DFT (PBEsol) gives a neutral arsenic vacancy defect in CuAu-ordered Ga2PAs (space group P-4m2) (32-atom cell) an average outward breathing displacement of the defect's nearest neighbours of -0.328 Å and a maximum change in position of a host atom of 0.450 Å.

PBE+D3(BJ) gives a neutral niobium vacancy defect in 1T-NbS2 (under +1% of biaxial strain in the (0001) plane, 27-atom cell) an average outward breathing displacement of the defect's nearest neighbours of -0.026 Å and a maximum change in position of a host atom of 0.119 Å.

DFT (r2SCAN) gives a neutral phosphorus-on-osmium antisite defect in marcasite-type OsP2 (24-atom cell) an average outward breathing displacement of the defect's nearest neighbours of 0.011 Å and a maximum change in position of a host atom of 0.175 Å.

DFT (r2SCAN) predicts that a neutral silicon vacancy defect (site 3 of 7) in GeSi7 (space group P3m1) (32-atom cell) (remark: doubtful: the cell, or its vacuum, may be too small for this result) has an average outward breathing displacement of the defect's nearest neighbours of 0.389 Å and a maximum change in position of a host atom of 0.667 Å.

DFT (PBE) predicts that a neutral gallium-on-aluminum antisite defect in GaAlO3 (space group R32) (40-atom cell) has an average outward breathing displacement of the defect's nearest neighbours of 0.055 Å and a maximum change in position of a host atom of 0.071 Å.

DFT (PBEsol) predicts that a neutral oxygen vacancy defect (site 1 of 2) in CuCrOS (space group Pm) (32-atom cell) has an average outward breathing displacement of the defect's nearest neighbours of -0.146 Å and a maximum change in position of a host atom of 0.988 Å.

r2SCAN+D3(BJ) predicts that a neutral antimony-on-selenium antisite defect (site 2 of 4) in Bi3Sb3Se4S2 (space group P3m1) (36-atom cell) has an average outward breathing displacement of the defect's nearest neighbours of 0.009 Å and a maximum change in position of a host atom of 0.152 Å.

DFT (PBE) predicts that a neutral scandium-on-indium antisite defect in ScCu2InO4 (space group P-3m1) (under -1% of biaxial strain in the (0001) plane, 32-atom cell) has an average outward breathing displacement of the defect's nearest neighbours of -0.051 Å and a maximum change in position of a host atom of 0.052 Å.

DFT (r2SCAN) gives a neutral phosphorus vacancy defect (site 1 of 3) in In5P3As2 (space group Cm) (30-atom cell) an average outward breathing displacement of the defect's nearest neighbours of -0.177 Å and a maximum change in position of a host atom of 0.755 Å.

DFT (PBEsol) predicts that a neutral gallium-on-aluminum antisite defect (site 1 of 2) in Ga2AlAs3 (space group P1) (24-atom cell) has an average outward breathing displacement of the defect's nearest neighbours of 0.006 Å and a maximum change in position of a host atom of 0.007 Å.

DFT (PBE) gives a neutral hydrogen vacancy defect (next to 4 Ti) in ZrTiH2 (space group P-4m2) (32-atom cell) an average outward breathing displacement of the defect's nearest neighbours of -0.081 Å and a maximum change in position of a host atom of 0.086 Å.

DFT (PBEsol) gives a neutral hafnium vacancy defect in HfZrO4 (space group P21/m) (24-atom cell) an average outward breathing displacement of the defect's nearest neighbours of 0.256 Å and a maximum change in position of a host atom of 0.444 Å.

DFT (r2SCAN) predicts that a neutral O vacancy (site 6 of 8) in Ti3GeO8 (space group Cm) (36-atom cell) has an average outward breathing displacement of the defect's nearest neighbours of 0.219 Å and a maximum change in position of a host atom of 0.256 Å.

DFT (r2SCAN) gives a neutral Al vacancy (next to 4 Sb) in Ga2Al3PSb4 (space group Cm) (30-atom cell) an average outward breathing displacement of the defect's nearest neighbours of -0.312 Å and a maximum change in position of a host atom of 0.328 Å.

DFT (LDA) predicts that a neutral Sn vacancy (site 3 of 3) in SiSn (space group Imm2) (30-atom cell) has an average outward breathing displacement of the defect's nearest neighbours of -0.780 Å and a maximum change in position of a host atom of 2.520 Å.

DFT (r2SCAN) gives a neutral nitrogen vacancy defect (site 3 of 4) in Ti3Nb2CN4 (space group Cm) (30-atom cell) an average outward breathing displacement of the defect's nearest neighbours of 0.078 Å and a maximum change in position of a host atom of 0.117 Å.